When (111)-oriented polar orthorhombic Hf0.5Zr0.5O2 (space group Pca2_1) between short-circuited (0001)-oriented ruthenium electrodes (6 cation planes thick, ordered alloy, hcp Ru strained to fit the film, abrupt single-domain model, polarization counted from cubic fluorite, with Al in place of all the outermost cations and 1/2 O removed for each outermost cation at its top interface) is calculated with PBEsol with a finer k-mesh on r2SCAN+rVV10 geometries (remark: not checked against measurements), the net energy change on reversing the polarization from down to up is -0.19 J m-2.
We ran PBEsol on r2SCAN+rVV10 geometries on the Pt(001)/P4mm-PbTiO3(001)/Pt(001) junction in short circuit (17 cation planes thick, ending in TiO2, fcc Pt strained to fit the film, abrupt single-domain model, with Zr in place of all the outermost cations at its top interface) (remark: not checked against measurements) and found that its net energy change on reversing the polarization from down to up is -1.01 J m-2.
When the short-circuited TiN(111)/Pca2_1-Hf0.5Zr0.5O2(001)/TiN(111) heterostructure with each electrode terminated by its Ti plane (8 cation planes thick, ordered alloy, rock-salt TiN strained to fit the film, abrupt single-domain model, polarization counted from cubic fluorite, with 1/6 O added for each outermost cation at its top interface) is calculated with r2SCAN+rVV10 (remark: not checked against measurements), the net energy change on reversing the polarization from down to up is 0.00 J m-2 and the top-electrode bias that makes the up and down polarization states degenerate, to first order is 0.00 V.
We ran LDA on r2SCAN+rVV10 geometries on a short-circuited metal-ferroelectric-metal capacitor of P4mm PbTiO3(001) with RuO2-terminated SrRuO3(001) as the metal (17 cation planes thick, ending in PbO, cubic perovskite SrRuO3 strained to fit the film, abrupt single-domain model, with Sr in place of all the outermost cations at its top interface) (remark: not checked against measurements) and found that its net energy change on reversing the polarization from down to up is -0.14 J m-2.